- ordered Hf0.125Zr0.875N (Fm-3m), Va_{N}[0] center: r2SCAN meta-GGA vacancy-induced change in total magnetic moment 0.00 μ_B
- ZnZr3N (Cmcm), Va_{N}[0] center: r2SCAN meta-GGA vacancy-induced change in total magnetic moment 0.00 μ_B
- ordered Hf0.5Zr0.5C (P4/mmm), Va_{C}[0] center: r2SCAN meta-GGA vacancy-induced change in total magnetic moment 0.00 μ_B
- YRhSi (Pnma), neutral Y vacancy: r2SCAN meta-GGA vacancy-induced change in total magnetic moment 0.00 μ_B
- Ti2MnNiLi2O8 (C2/m), Va_{O}[0] center: r²SCAN+U vacancy-induced change in total magnetic moment 2 μ_B
- InZr7N8 (Fm-3m), neutral N vacancy: r2SCAN meta-GGA vacancy-induced change in total magnetic moment 0.00 μ_B
- cubic cesium manganese trifluoride (Pm-3m), Va_{Mn}[0] center: r²SCAN+U vacancy-induced change in total magnetic moment 3 μ_B
- rock-salt magnesium sulphide (Fm-3m), Va_{Mg}[0] center: r2SCAN meta-GGA vacancy-induced change in total magnetic moment 0.00 μ_B